First-principles data

With ensemble Monte Carlo (on r2SCAN's valleys corrected by HSE06), we obtain for Ag2ZnSiTeSe3 [Cm] a fall of the electrons' velocity between the field of its maximum and twice that field of 24 %, a maximum drift velocity of electrons of 1.56 10⁷ cm/s, a field at which electrons reach 90% of their maximum velocity of 16 kV/cm, an electron mobility along the field by Monte Carlo of 1100 cm²/(V s), a field at the electrons' peak velocity of 21 kV/cm and a mean energy of electrons at 100 kV/cm of 0.662 eV.

Calculations on AgZnGaSe3 [Cm, No. 8] with ensemble Monte Carlo (on r2SCAN's valleys corrected by HSE06) yield a fall of the electrons' velocity between the field of its maximum and twice that field of 27 %, a maximum drift velocity of electrons of 1.88 10⁷ cm/s, a field at which electrons reach 90% of their maximum velocity of 14 kV/cm, an electron mobility along the field by Monte Carlo of 1500 cm²/(V s), a field at the electrons' peak velocity of 19 kV/cm and a mean energy of electrons at 100 kV/cm of 1.009 eV.

Calculations on chalcopyrite MgSnP2 with ensemble Monte Carlo (on r2SCAN's valleys corrected by HSE06) yield a fall of the electrons' velocity between the field of its maximum and twice that field of 29 %, a maximum drift velocity of electrons of 1.405 10⁷ cm/s, a field at which electrons reach 90% of their maximum velocity of 15 kV/cm, an electron mobility along the field by Monte Carlo of 1400 cm²/(V s), a field at the electrons' peak velocity of 22 kV/cm and a mean energy of electrons at 100 kV/cm of 0.323 eV.

With ensemble Monte Carlo (on r2SCAN's valleys corrected by HSE06), we obtain for Mg2CdZn2Te5 [I-4m2, No. 119] a fall of the electrons' velocity between the field of its maximum and twice that field of 31 %, a maximum drift velocity of electrons of 1.48 10⁷ cm/s, a field at which electrons reach 90% of their maximum velocity of 20 kV/cm, an electron mobility along the field by Monte Carlo of 810 cm²/(V s), a field at the electrons' peak velocity of 27 kV/cm and a mean energy of electrons at 100 kV/cm of 0.647 eV.

With ensemble Monte Carlo (on r2SCAN's valleys corrected by HSE06), we obtain for MgCdZn2Se4 [I-42m, No. 121] a fall of the electrons' velocity between the field of its maximum and twice that field of 30 %, a maximum drift velocity of electrons of 1.79 10⁷ cm/s, a field at which electrons reach 90% of their maximum velocity of 31 kV/cm, an electron mobility along the field by Monte Carlo of 630 cm²/(V s), a field at the electrons' peak velocity of 40 kV/cm and a mean energy of electrons at 100 kV/cm of 1.088 eV.

With ensemble Monte Carlo (on r2SCAN's valleys corrected by HSE06), we obtain for CdZn2Se3 [Cc, No. 9] a fall of the electrons' velocity between the field of its maximum and twice that field of 35 %, a maximum drift velocity of electrons of 1.86 10⁷ cm/s, a field at which electrons reach 90% of their maximum velocity of 21 kV/cm, an electron mobility along the field by Monte Carlo of 940 cm²/(V s), a field at the electrons' peak velocity of 26 kV/cm and a mean energy of electrons at 100 kV/cm of 1.367 eV.

Calculations on Sr3GaN3 [P63/m, No. 176] with ensemble Monte Carlo (on r2SCAN's valleys corrected by HSE06) yield a fall of the electrons' velocity between the field of its maximum and twice that field of 38 %, a maximum drift velocity of electrons of 2.23 10⁷ cm/s, a field at which electrons reach 90% of their maximum velocity of 110 kV/cm, an electron mobility along the field by Monte Carlo of 400 cm²/(V s), a field at the electrons' peak velocity of 150 kV/cm and a mean energy of electrons at 300 kV/cm of 0.858 eV.

With ensemble Monte Carlo (on r2SCAN's valleys corrected by HSE06), we obtain for chalcopyrite CdSiAs2 a fall of the electrons' velocity between the field of its maximum and twice that field of 32 %, a field at which electrons reach 90% of their maximum velocity of 4.0 kV/cm, a field at the electrons' peak velocity of 5.5 kV/cm, a mean energy of electrons at 100 kV/cm of 0.639 eV and a mean velocity of electrons over their first 50 nm at 100 kV/cm of 4.71 10⁷ cm/s.